{"compound": "Si0.5Ge0.5(100)-(2×1), with one H on each dimer atom, then modified (H replaced by Cl: 4.9 per nm²)", "system": "recoil ejection of GeCl from the surface, kick along the outward normal to the group GeCl as a whole, which has 2 Ge-Si and 1 Ge-Ge bonds to the surface and whose Ge lies 2.10 Å below the highest atom, 1.22 nm² cell at 0 K, one trajectory after a recoil of 7.221 eV", "method": "r2SCAN molecular dynamics", "m(GeCl) within the atomic spheres at t = 185.59 fs [μB]": 0.22}
{"compound": "beta-Ga2O3", "space_group": "C2/m", "system": "Re on Ga's site, on the Ga site with 6 O neighbours at a mean 2.00 Å, net spin 0 μB at charge +4 and 1 μB at charge +3, in a metastable form at charge +4", "method": "DD-r2SCAN", "(+4/+3) thermodynamic transition level above the valence band edge [eV]": 0.87, "(+4/+3) thermodynamic transition level below the conduction band edge [eV]": 4.67}
{"compound": "4H-SiC (P63mc) with S on 2.78% of the Si sites (1.3×10²¹ cm⁻³)", "system": "periodic array of neutral dopants, site beside 4 C (hexagonal), at the undoped r2SCAN lattice, site symmetry m, no spin-orbit coupling", "method": "TASK on r2SCAN geometries", "remark": "not checked against measurements; another form is close in energy, and other methods may prefer it; the conduction band edge is ill-defined", "shift of the fourth-lowest sublevel of the split conduction band minimum upon doping [eV]": 0.582, "spectral weight of the fourth-lowest split conduction-band-edge level [%]": 17}
{"compound": "2H-aluminum nitride", "system": "Hf_Al-Li_Al pair, charge +1, spin 1, about Cs symmetry, nucleus: N with 3 Al at 1.89 to 1.91 Å and 1 Li at 2.14 Å, with the most spin, mean of 2 alike", "method": "PBEsol on HSE06 geometries", "¹⁴N isotropic hyperfine coupling constant [MHz]": 6.55, "axial part b of the ¹⁴N hyperfine interaction (A∥ = a_iso + 2b) [MHz]": 13.7, "quadrupolar coupling constant CQ for nitrogen-14 [MHz]": 4.24, "spin-up minus spin-down electron count in the atom's Voronoi cell [electrons]": 0.598}
{"compound": "bare W(110) surface", "system": "Si atom (bonded to 4 O, and to W of the surface) of intact adsorbed Si(OEt)4, at a coverage of 0.88/nm²", "method": "RPBE ΔSCF on r2SCAN+rVV10 geometries", "remark": "its lab check passed, but had no case like this; partly dissociated, with a bond stretched by over 18%; at best metastable, as a reacted form is lower", "EB(Si 2p3/2) (EF = 0, calibrated to one experimental line) [eV]": 101.61}
{"compound": "amorphous Ga-Zn oxide (Ga:Zn = 1:1)", "system": "O atom (neighbours Zn at 1.88 Å (which has 4 O), Ga at 1.92 Å (5 O), Zn at 1.95 Å (4 O); 2.62 Å from the defect) at interstitial H (charge -1; as H on metal; nearest metals Ga at 1.5 Å, Zn at 2.8 Å, Zn at 2.9 Å, Ga at 3.1 Å and Ga at 3.2 Å)", "method": "r2SCAN ΔSCF", "remark": "not checked against measurements; a learned potential made the glass; usually not the lowest form at this charge; without the cell's charged background, about 0.2 eV higher per unit of positive charge", "O 1s core-level binding energy shift relative to the O average in the defect-free film [eV]": -0.85}
{"compound": "amorphous Ga-Zn oxide (Ga:Zn = 2:1)", "system": "O atom (bonded to 2 Ga and 1 Zn; 3.13 Å from the defect) at interstitial H (charge -1; as a hydroxyl; nearest metals Ga at 2.4 Å, Zn at 2.5 Å, Zn at 3.1 Å, Ga at 3.1 Å and Zn at 3.2 Å)", "method": "LAK on r2SCAN geometries", "remark": "such values missed their lab check; a learned potential made the glass; it may ionize in a larger cell; metals trap two of the electrons", "¹⁷O QCC (C_Q) [MHz]": 3.37}
{"compound": "bare Pt(111) surface", "system": "C atom (in C2H5; bonded to 2 H and C, and to Pt of the surface) of the adsorbed product of the step ZnEt2 → ZnEt* + Et*, at a coverage of 0.94/nm²", "method": "PBEsol ΔSCF on r2SCAN+rVV10 geometries", "remark": "its lab check passed, but had no case like this; the program warned about the relaxation's electronic state; the product may have lower forms", "EB(C 1s) (EF = 0, calibrated to one experimental line) [eV]": 283.23}
{"compound": "a-In–Ga–Zn–O with cation ratio In:Ga:Zn = 5:1:6", "system": "O atom (bonded to 1 In and 3 Zn at 1.99 to 2.38 Å), melt-quench model no. 7, without defects", "method": "LAK on r2SCAN geometries", "remark": "such values missed their lab check; a learned potential made the glass; the sign means little, as η is near 1", "¹⁷O QCC (C_Q) [MHz]": -3.30}
{"compound": "SnCl₂F₂ + HF → SnClF₃ + HCl (gas-phase protonolysis)", "method": "transition-state theory with Eckart tunneling on PBE0-D3(BJ)//ωB97X-D3(BJ)", "remark": "the same calculation in ωB97M-V missed its lab check on rates", "log10 rate constant (cm3 molecule-1 s-1, 100 °C, high-P limit)": -20.0, "log10 rate constant (cm3 molecule-1 s-1, 200 °C, high-P limit)": -18.6, "log10 rate constant (cm3 molecule-1 s-1, 300 °C, high-P limit)": -17.6, "log10 rate constant (cm3 molecule-1 s-1, 400 °C, high-P limit)": -16.9}
{"compound": "bare Ir(111)", "system": "ordered monolayer of C6H6O (R-OH → RO* + ½ H2, R = phenyl), 3.93 molecules per nm², 2 per cell", "method": "r2SCAN+rVV10 on rev-vdW-DF2 geometries", "remark": "not checked against measurements", "φ (uncoated substrate) [eV]": 5.65}
{"compound": "amorphous oxide of In and Ga in the atomic ratio 1:5", "system": "O atom (bonded to 3 Ga at 1.85 to 1.91 Å) (the lower in coupling of 2 such), melt-quench model no. 5, without defects", "method": "LAK on r2SCAN geometries", "remark": "such values missed their lab check; a learned potential made the glass", "¹⁷O QCC (C_Q) [MHz]": 5.45}
{"compound": "interstitial O in a-InGaZnO₄ cooled at a rate of 270 K ps⁻¹", "system": "at a site where it rests at charge 0 as a peroxide ion, with O bonded to Zn at 2.01 Å, Zn at 2.05 Å, In at 2.34 Å, and O bonded to Zn at 2.06 Å, Ga at 2.14 Å", "method": "HSE06 (relaxed in HSE06)", "remark": "a learned potential made the glass; not checked against measurements, and a related check on crystals missed; the RPA puts such levels lower in energy; one site in one model; includes a lasting rearrangement of the glass", "(0/-2) thermodynamic transition level below the conduction band edge [eV]": 1.04}
{"compound": "wurtzite cadmium sulfide", "space_group": "P6₃mc", "system": "Au_Cd center", "method": "DD-RSH-CAM", "d_min(Au–S), q = +2 [Å]": 2.31, "Au dopant offset from the lattice site at q = +2 [Å]": 1.15, "d_min(Au–S), q = 0 [Å]": 2.37, "Au dopant offset from the lattice site at q = 0 [Å]": 0.47, "d_min(Au–S), q = -1 [Å]": 2.34, "Au dopant offset from the lattice site at q = -1 [Å]": 1.01}
{"compound": "pristine Al(111) surface", "system": "reaction AlMe2* → AlMe* + Me* (further dissociation; following AlMe3 → AlMe2* + Me*; the grafted Al is bonded to two Al of the surface), 1.10 nm² surface cell", "method": "r2SCAN+rVV10", "d(Al–C) at the TS (bond cleaved) [Å]": 2.60, "lower bound on the size of the imaginary frequency along the reaction coordinate at the TS [cm⁻¹]": 141}
{"compound": "surface-fluorinated (1̄11)-oriented monoclinic HfO₂ (fluorine areal density 18.3 nm⁻²)", "system": "N atom (bonded to 2 C and Hf, and to Hf of the surface) of intact adsorbed Hf(NEtMe)4, at a coverage of 0.76/nm²", "method": "PBEsol ΔSCF on r2SCAN+rVV10 geometries", "remark": "its lab check passed, but had no case like this; the surface is metastable, as it has a lower form; a bond of the surface opens", "N 1s core-level binding energy (CLBE, from the surface's pre-adsorption vacuum level, aligned to one measured peak) [eV]": 405.15}
{"compound": "a-SiO₂ (4.1 F/nm²)", "system": "etch step (*O)3SiF + HF(g) → (*O)2SiF2 + *OH (HF breaking the Si-O back bond), reacting Si: initial d(Si-F) = 1.56 Å, d(Si-O) = 1.61, 1.62, 1.64 Å, 1.64 Å bond broken, 1.45 nm² supercell", "method": "transition-state theory on rev-vdW-DF2//r2SCAN+rVV10", "remark": "r2SCAN+rVV10 missed its lab check on barriers; one patch of a glass that a learned potential made; one site of one small amorphous model; the surface is metastable, as it has a lower form", "log10 of the reaction rate per free site in s⁻¹ from the gas phase at 1 Torr and 25 °C": -12.2, "log10 of the reaction rate per free site in s⁻¹ from the gas phase at 1 Torr and 250 °C": -6.0, "log10 of the reaction rate per free site in s⁻¹ from the gas phase at 1 Torr and 600 °C": -2.6, "base-10 logarithm of the first-order rate constant in s⁻¹ for reaction of the adsorbed reactant at 25 °C": -6.7, "base-10 logarithm of the first-order rate constant in s⁻¹ for reaction of the adsorbed reactant at 250 °C": 1.1}
{"compound": "GaN, layered hexagonal, buckling suppressed by constraint, cation-site dopants Ca (16.7%) and Si (16.7%)", "system": "epitaxially strained to the (0001) plane of the wurtzite phase at -2% biaxial strain, single Ga₃₂Ca₈Si₈N₄₈ SQS", "method": "HSE06 on r2SCAN+rVV10 geometries", "remark": "not checked against measurements", "film energy relative to the wurtzite-type film [meV per formula unit]": 522.2}
{"compound": "amorphous Al2O3 with 7.2 OH per nm²", "system": "Hf atom (bonded to 4 N, and to O of the surface) of intact adsorbed Hf(NEt2)4, coverage 0.45 per nm²", "method": "r2SCAN on r2SCAN+rVV10 geometries", "remark": "one small patch, and a learned potential made the glass; the surface is metastable, as it has a lower form; at best metastable, as a reacted form is lower", "ground-state QTAIM charge of Hf [e]": 2.40, "atoms-in-molecules (AIM) charge on Hf with the core vacancy present and its charge counted [e]": 2.39, "change in adsorbate Bader electron population from the ground state to the core-hole state (overestimates electron transfer)": 0.12}
{"compound": "H2O2 adsorbed on bare hexagonal La2O3(0001)", "system": "coverage 0.83 per nm², reacted: split into 2 × OH (on La), 1 O-O bond opened", "method": "r2SCAN+rVV10", "remark": "other products may be lower", "reactive adsorption energy relative to the gas-phase molecule (negative = exothermic) [eV]": -1.84}
{"compound": "(001)-oriented polar orthorhombic Hf₀.₅Zr₀.₅O₂ (space group Pca2_1) between short-circuited titanium-terminated TiN(111) electrodes", "system": "8 cation planes, ordered alloy model, TiN in the rock-salt structure strained to fit the film, abrupt interfaces with a single polar domain, P counted from cubic fluorite, top-interface first electrode plane with its metal swapped for W, polarized away from the top interface", "method": "RPBE on r2SCAN+rVV10 geometries", "remark": "not checked against measurements; the film became distorted at an interface", "out-of-plane electric field in the film (negative when opposite to the polarization) [MV/cm]": -4.9}
{"compound": "non-crystalline GeSe₂", "system": "one HF molecule, closest guest–host pair H···Se at 2.36 Å, in one cell's bottleneck centred 2.47 Å from the nearest atom of the glass without the guest", "method": "transition-state theory on r2SCAN+rVV10", "remark": "not checked against measurements; a learned potential made the glass; what the saddle joins is unconfirmed; the top is approximate, as no saddle converged; uncertain by an order of magnitude or more; a real film may be far more permeable", "log_10 of the 200 °C dilute-gas permeability through that cell, expressed in mol s⁻¹ m⁻¹ Pa⁻¹": -14.3, "log_10 of the 400 °C dilute-gas permeability through that cell, expressed in mol s⁻¹ m⁻¹ Pa⁻¹": -14.3}
{"compound": "aqueous [Mn(SO₄)₂(H₂O)₄]²⁻ ion", "system": "octahedral, sextet, ligand bound by 2 sulfuryl O; ligand, in any protonation state: sulfate", "method": "ωB97M-V/SMD//B3LYP-D4 with no outer waters", "Wiberg bond order from Mn to the ligand's sulphuryl O": 0.19, "Wiberg bond order between Mn and coordinated water": 0.14}
{"compound": "β-Si₃N₄(0001) with surface group densities of 6.0 nm⁻² for NH₂ and 6.0 nm⁻² for NH", "system": "etch step (*N)Si(OH)3 + H2O(g) + H2O(g) → *NH + H2O(g) + Si(OH)4(g) (H2O breaking the last Si-N back bond, with a second H2O as the proton's relay; once the site has reacted with 2 H2O), 1.50 nm² surface cell", "method": "r2SCAN+rVV10", "remark": "this method missed its lab check on barriers", "activation energy from the adsorbed state [eV]": 1.83, "transition-state energy minus the sum of the isolated reactant energies [eV]": 0.51, "backward barrier from the surface-bound products [eV]": 2.15}
{"compound": "rutile TiO2", "space_group": "P42/mnm", "system": "Tc on Ti's site, charge -2, spin 3/2, about Cs symmetry, nucleus: Ti with 6 O at 2.00 to 2.03 Å, 3.58 Å from the atom with the most spin", "method": "HSE06", "remark": "this charge is never the stable one", "spin-up minus spin-down electron count in the atom's Voronoi cell [electrons]": 0.729, "PAW-sphere s spin population of the atom [electrons]": 0.007, "p contribution to the site's PAW-sphere spin magnetisation [electrons]": 0.007, "atomic d spin population ρd (PAW sphere) [electrons]": 0.709}
{"compound": "strontium- and germanium-codoped wurtzite GaN, with 8.33% and 8.33% of cation sites occupied, respectively", "system": "stress-free, single Ga₄₀Sr₄Ge₄N₄₈ special quasirandom structure, lowest-barrier path found without constraints for polarization reversal in 48 formula units", "method": "r2SCAN", "remark": "not checked against measurements", "polarization reversal barrier [meV per formula unit]": 84.0}
{"compound": "dissociation of adsorbed CH₃OH into adsorbed CH₂OH and H on CH₂CHCHCH₂-precovered Mo(110) (1.8 CH₂CHCHCH₂ per nm²)", "system": "surface cell area 1.12 nm²", "method": "harmonic transition-state theory on rev-vdW-DF2", "remark": "this method missed its lab check on clean surfaces' barriers; the layer has a lower arrangement that the search missed", "base-10 logarithm of the forward reaction rate constant in s⁻¹ at 200 °C": 5.8, "base-10 logarithm of the forward reaction rate constant in s⁻¹ at 300 °C": 6.9, "base-10 logarithm of the forward reaction rate constant in s⁻¹ at 400 °C": 7.7, "log10 kb (s⁻¹ per site, unit coverages) at 300 °C": -0.1}
{"compound": "the gas-phase protolysis Al(CH3)2Cl + PH3 → Al(CH3)2(PH2) + HCl", "method": "r2SCAN-D4//ωB97X-D3(BJ)", "remark": "the same calculation in ωB97M-V missed its lab check on activation energies; the saddle lies below the separated products", "ΔH‡(298 K) relative to separated reactants on the singlet surface [kJ mol⁻¹]": 87.3}
{"compound": "zirconium silicate (ZrSiO₄)", "space_group": "I4₁/amd", "system": "P_Si center, total spin moment of 1 μB in the -2 charge state and 0 μB in the -3 charge state, with a metastable structure in the -2 charge state", "method": "HISS", "remark": "it has rearranged away from the named sites; one charge is never the lowest (negative U)", "generalised configuration coordinate offset ΔQ between the -2 and -3 charge states [amu^½ Å]": 3.70, "max. atomic displacement, -2/-3 [Å]": 0.44}
{"compound": "gas-phase silylation TS for VCl₄ + SiH₄ → V(SiH₃)Cl₃ + HCl", "system": "on the doublet potential energy surface", "method": "ωB97X-D3(BJ)", "Nα − Nβ on the first reactant fragment": 1.12}
{"compound": "GaAs(110) fully covered with Ga–OH and As–H groups (one adsorbate per top-layer Ga or As)", "system": "band of the O-H stretch of weakly hydrogen-bonded OH bonded to Ga (one mode per cell) at the reacting site after the step O-H* + MoO2Cl2 → O-MoO2Cl* + HCl, cell area 1.4 nm²", "method": "rev-vdW-DF2", "remark": "the product may have lower forms", "d_avg of the bonds involved in the stretching mode [Å]": 0.979}
{"compound": "hydrogen interstitial (H_i) in amorphous In-Si oxide with In:Si = 14:1", "system": "average over sites", "method": "r2SCAN", "remark": "a learned potential made the glass; not checked against measurements; the RPA puts such levels lower in energy", "thermodynamic transition level (+1/-1) below EC (only the hydride considered at q = -1) [eV]": -1.54}